r2SCAN run on YHf5N6 (C2/m), neutral Hf vacancy (V_Hf) (site 1 of 3), 36-atom cell finished: average outward displacement of the defect's nearest neighbors = 0.113 Å, maximum host-atom displacement Δr_max = 0.156 Å
r2SCAN run on TlPdF3 (Pm-3m), neutral Tl-on-Pd antisite, 40-atom cell finished: average outward displacement of the defect's nearest neighbors = 0.220 Å, maximum host-atom displacement Δr_max = 0.548 Å
r2SCAN run on ScIr2NiB (P4/mmm), neutral B on the Ni site (B_Ni), 30-atom cell finished: average outward displacement of the defect's nearest neighbors = -0.993 Å, maximum host-atom displacement Δr_max = 1.010 Å
r2SCAN run on Nb2IrCo3 (P63/mmc), neutral Co vacancy (V_Co), 36-atom cell (remark: doubtful: the cells may be in different spin or electronic states, so their differences needn't come from the stated change) finished: average outward displacement of the defect's nearest neighbors = -0.040 Å, maximum host-atom displacement Δr_max = 0.199 Å